formula  space group  functional  wavelength of the dip in R(λ) [nm]  reflectivity at the bottom of the spectral dip [%]
TiPtCuAu  I-4m2  r2SCAN  440  52
SrMg<sub>2</sub>Pd  Cmcm  r2SCAN  440  48
CaScIn<sub>2</sub>  Fm-3m  r2SCAN  700  48
Ca<sub>5</sub>Au<sub>4</sub>Zn  P4/mmm  r2SCAN  520  33
NiCuSi  P6<sub>3</sub>/mmc  r2SCAN  650  47
SrIrGeSi2  I4mm  r2SCAN  440  42
ScFeCo4  F-43m  r2SCAN  560  56
CeW<sub>2</sub>Si<sub>2</sub>C  P4/mmm  r2SCAN  420  45
HfPd<sub>5</sub>In<sub>4</sub>  P4/mmm  r2SCAN  440  38
Hf<sub>2</sub>MoAl  Fm-3m  r2SCAN  520  45
La3Mg2Ga9  Immm  r2SCAN  410  59
La2Au4Al3Ge  P-4m2  r2SCAN  400  39
Hf4IrBi2  I4/mcm, No. 140  r2SCAN  400  40
V<sub>6</sub>Mo<sub>5</sub>Pd  Immm  r2SCAN  390  57
SrZn<sub>2</sub>Si<sub>2</sub>  P4/nmm  r2SCAN  750  39
YIn<sub>3</sub>Te<sub>4</sub>  R-3m  r²SCAN+rVV10  720  35
bct tin  I4/mmm  r2SCAN  490  83
MgPd<sub>4</sub>Al<sub>3</sub>  P4/mmm  r2SCAN  450  20
Mg4Sn3  Immm  r2SCAN  630  67
Ba<sub>3</sub>Au<sub>2</sub>P<sub>4</sub>  C2/m  r²SCAN+rVV10  410  33
SrCu<sub>6</sub>As<sub>4</sub>  I4/mmm  r2SCAN  530  32
Fe<sub>2</sub>CoPdN  P4/mmm  r2SCAN  580  46
CuZn2  Cmcm  r2SCAN  560  31
Sr<sub>3</sub>Rh<sub>2</sub>Sn<sub>7</sub>  Cmmm  r2SCAN  500  44